Simulation summary

orthorhombic Sr6Ni3O10 in Immm
functional: DFT-r2SCAN
remark: the magnetic order is undecided
net spin moment: 0.11 Bohr magnetons per atom

orthorhombic Cu3SnO5 in Cmcm
functional: the learned potential PET-MAD, at its own relaxed structure and not DFT's
volume after relaxation with a machine learning potential: 10.40 Å³ per atom
formation energy ΔEf with structures relaxed and evaluated by a machine-learned interatomic potential: -0.840 eV per atom
formation energy with respect to competing phases, with relaxations and energies from the same ML interatomic potential: 259 meV per atom

antifluorite Be2C
functional: r²SCAN+rVV10
net spin moment: 0.00 Bohr magnetons per atom

hexagonal Fe3Sb2 in P63/mmc
functional: r²SCAN+rVV10
highest magnetic moment on any atom: 2.75 μB
saturation magnetic polarisation Js: 1.11 T
abs(P(EF)): 63 %
E(lowest non-FM order) − E(FM): 18 meV per magnetic atom